## tetragonal ZrNbGa (No. 139), uniaxially strained by +3% along [110]
rSCAN results
DOS near EF (about ±0.2 eV): 0.840 states/eV per atom